First-principles data

When Rh2Si (rhodium silicide) [Pnma] (0.2 at.% excess Si) is calculated with r2SCAN + transition-state theory with r2SCAN vibrations (remark: this method missed its lab check on diffusion in compounds; a lower path may exist), the activation energy for net-transport (not tracer) diffusion of Rh along the b axis at 300 °C is 1.42 eV, the base-10 logarithm of the net-transport diffusion coefficient of rhodium along [010], as distinct from its tracer value, in cm²/s at 100 °C is -22.3, the base-10 logarithm of the net-transport diffusion coefficient of rhodium along [010], as distinct from its tracer value, in cm²/s at 300 °C is -15.7, the base-10 logarithm of the net-transport diffusion coefficient of rhodium along [010], as distinct from its tracer value, in cm²/s at 400 °C is -13.8, the pre-exponential factor of the net-transport (non-tracer) diffusion coefficient of Rh along the b axis is 0.0007 cm²/s and the b-axis diffusion activation volume of Rh for net transport, not tracer diffusion is 0.75 atomic volumes.
We ran r2SCAN + transition-state theory with r2SCAN vibrations on rhodium monosilicide (RhSi) [P2_13] (stoichiometric crystal) (remark: this method missed its lab check on diffusion in compounds; a lower path may exist) and found that its Ea of the net-transport (non-tracer) diffusivity of Rh at 300 °C is 3.41 eV, its lg D of Rh at 100 °C, mass-transport diffusivity rather than tracer diffusivity, D in cm² s⁻¹ is -46.1, its lg D of Rh at 300 °C, mass-transport diffusivity rather than tracer diffusivity, D in cm² s⁻¹ is -30.0, its lg D of Rh at 400 °C, mass-transport diffusivity rather than tracer diffusivity, D in cm² s⁻¹ is -25.5, its diffusion prefactor D0 for net transport of rhodium, not tracer is 1 cm²/s and its diffusion activation volume of Rh, net mass transport rather than tracer is 1.52 atomic volumes.